DFT results

vdW-DF3-opt1 gives a neutral vacant copper site (next to 12 Au) in Au8Cu3 in C2/m, #12 (33-atom simulation cell) a D(E) averaged from about 0.4 eV below to about 0.4 eV above E_F of 0.297 states/eV per atom. GGA-PBEsol gives a neutral vacant platinum site in MoRh4Pt4 in I4/mmm, #139 (27-atom simulation cell) a D(E) averaged from about 0.4 eV below to about 0.4 eV above E_F of 0.955 states/eV per atom. r²SCAN gives Pd3Au3Ga2 in P-62m, #189 a D(E) averaged from about 0.4 eV below to about 0.4 eV above E_F of 0.367 states/eV per atom. GGA-PBEsol predicts that tantalum incorporated on the hafnium sublattice in HfZrN2 in P-6m2, #187 (25% Ta doping) has a D(E) averaged from about 0.4 eV below to about 0.4 eV above E_F of 0.285 states/eV per atom. GGA-PBEsol gives a neutral H interstitial in NbCo4Au in F-43m (24-atom cell) a D(E) averaged from about 0.4 eV below to about 0.4 eV above E_F of 1.276 states/eV per atom, a spin polarisation of the electronic states near the Fermi level of -48.90 %, a cell spin magnetic moment of 11.04 Bohr magnetons and a highest spin moment of any atom of 0.959 Bohr magnetons. r²SCAN predicts that TaCr3S8 in R-3m, #166 has a D(E) averaged from about 0.4 eV below to about 0.4 eV above E_F of 0.466 states/eV per atom, a spin polarisation of the electronic states near the Fermi level of 72.69 % and a highest spin moment of any atom of 2.664 Bohr magnetons. GGA-PBEsol gives boron incorporated on the nitrogen sublattice (next to 6 V) in NbVN2 in P-6m2, #187 (1 of 24 replaced) a D(E) averaged from about 0.4 eV below to about 0.4 eV above E_F of 0.390 states/eV per atom. r²SCAN predicts that Ta2VCo3 in P63/mmc has a D(E) averaged from about 0.4 eV below to about 0.4 eV above E_F of 1.085 states/eV per atom. LDA gives Sc substituting for Hf in HfTaV2Ge2 in P4mm (1 in 4) a D(E) averaged from about 0.4 eV below to about 0.4 eV above E_F of 0.492 states/eV per atom. HSE predicts that RhNiSi2 in P4mm, #99 has a D(E) averaged from about 0.4 eV below to about 0.4 eV above E_F of 0.255 states/eV per atom. GGA-PBEsol predicts that a neutral native iridium interstitial in Ba2Ir3O8 in C2/m, #12 (26-atom simulation cell) (remark: doubtful: the average over energy may be far from the value at the Fermi level itself, and can even change the other way) has a D(E) averaged from about 0.4 eV below to about 0.4 eV above E_F of 0.436 states/eV per atom. r²SCAN+D3(BJ)+SOC gives a neutral gallium-on-magnesium antisite in Sr3Mg2Au4Ga2 in P-3m1, #164 (33-atom simulation cell) a D(E) averaged from about 0.4 eV below to about 0.4 eV above E_F of 0.508 states/eV per atom.